DFT results

- Ni3VSeS3 (R3m, No. 160): r2SCAN meta-GGA occupation n_3p per S atom 4.6, occupied S 3p band center relative to the Fermi level -4.46 eV
- scandium selenide (Sc3Se4) (C2/m, No. 12): r2SCAN meta-GGA C11 99.1 GPa, C12 37.7 GPa, C13 31.5 GPa, C22 126 GPa, C23 23.3 GPa, C33 123 GPa
- Ca4MnO5 (I4/m): r²SCAN+U largest on-site spin moment (sphere-integrated) 4.33 μB
- Sr-Ca-Mg compound Sr4Ca4Mg (I4/mmm, No. 139): r2SCAN meta-GGA shear modulus 5.3 GPa, Young's modulus 14.2 GPa, ν 0.34, volumetric mass density 2.16 g/cm³, bulk modulus B 15.1 GPa, universal anisotropy factor A_U 12
- manganese nitride (MnN) (F-43m, No. 216): r2SCAN meta-GGA dip position in the reflection spectrum 460 nm, R_min at the reflectivity dip 38 %
- RhGeS (P21, No. 4): r2SCAN meta-GGA shortest Rh–S bond length 2.32 Å, shortest Ge–S bond length 2.36 Å, shortest Rh–Ge bond length 2.39 Å
- Ni-Rh compound NiRh4 (Immm, No. 71): r2SCAN meta-GGA real part of the dielectric function at 633 nm -35, absorptive part ε_2 of the complex permittivity for 633 nm light 32
- Y2Si9B36C (Cm, No. 8): r2SCAN meta-GGA mean energy of the filled carbon 2p states measured from the valence band edge -3.52 eV
- MgCuGa (P-62m): r2SCAN meta-GGA ω_p 5.76 eV, √⟨v_F²⟩ 8.43 ×10⁵ m/s, electrical resistivity times electron MFP 13.9 ×10⁻¹⁶ Ω m², lowest Drude plasma frequency 5.50 eV, Drude plasma energy (maximum over directions) 6.26 eV, product of bulk resistivity and mean free path (ρ_0λ) along the optimal axis 12.7 ×10⁻¹⁶ Ω m²
- Zr3Ni2Ga6 (Pmmn): r2SCAN meta-GGA occupation n_4d per Zr atom 3.2, occupied Zr 4d band center relative to the Fermi level -2.18 eV, occupation n_3d per Ni atom 8.8, occupied Ni 3d band center relative to the Fermi level -1.98 eV, occupation n_4s per Ga atom 1.1, occupied Ga 4s band center relative to the Fermi level -6.79 eV
- CuF2 (Pbca): r²SCAN shifted to the HSE06 gap long-wavelength limit of the optical refractive index n_∞ 1.63, electronic dielectric constant 2.67, n at 589 nm 1.66, long-wavelength Δn 0.150, birefringence at 589 nm 0.167, reciprocal dispersive power 36
- potassium strontium zinc oxide (K2SrZn2O4) (C2/m, No. 12): r2SCAN meta-GGA shortest Zn–O bond length 1.88 Å, shortest Sr–O bond length 2.51 Å, shortest K–O bond length 2.70 Å
- KCrP2O5S2 (C2): r2SCAN meta-GGA magnetization M 0.3 μB/atom
- Ti-V-W compound TiV2W (Fm-3m, No. 225): r2SCAN meta-GGA bulk modulus K 162 GPa
- strontium manganese oxide (SrMn2O4) (Pbcm, No. 57): r²SCAN+U CBM effective mass 2.90 m0
- Er-Ga compound Er5Ga3 (P63/mcm, No. 193): r2SCAN meta-GGA total magnetic moment μ_tot excluding 4f electrons 0.83 μB per formula unit, magnetisation excluding the 4f contribution 0.048 T, percent spin polarization at the Fermi level excluding 4f moments 1